Crystal & Space group & Case & Functional & Remark & Result \\
\hline
YRuCu & Imma & - & N12 & - & calculated band gap 0.00 eV \\
Ti$_{3}$Mo$_{3}$RhCu intermetallic & R3 & - & DFT-PBEsol & - & lowest optical phonon at the zone centre (negative if imaginary) 115.5 cm⁻¹; resistivity from phonons at 300 K (in the basal plane) 114.6 μΩ cm; resistivity from phonons at 300 K (along c) 87.49 μΩ cm; electron-phonon coupling constant λ 0.712; electrons' mean free path at 300 K 1.849 nm \\
lutetium aluminum nitride LuAl$_{2}$N$_{3}$ & Imm2 & - & SCAN+rVV10 & - & calculated smallest direct gap 2.569 eV \\
Al$_{4}$GaN$_{2}$P$_{3}$ & I$\bar{4}$m2 & - & hybrid DFT (HSE06) & doubtful & hole mass (harmonic mean over directions) 0.365 m_e \\
ordered CaS$_{0.5}$Se$_{0.5}$ & P4/mmm & - & DFT-PBEsol & - & static dielectric constant 12.4 \\
cobalt niobium silicide Co$_{2}$NbSi$_{2}$ & I4/mmm & cell parameters taken from Co$_{2}$HfSi$_{2}$ & MS2 & - & density of states within about 0.2 eV of the Fermi level 0.470 states/eV per atom \\
LaPtIn$_{3}$ intermetallic & I4mm & under biaxial strain of -1% in the (001) plane & HISS & - & volume 24.6 Å³ per atom \\
NbSiP & P4/nmm & [001], [110] shear strain component = +3% & TPSS & - & calculated band gap 0.00 eV \\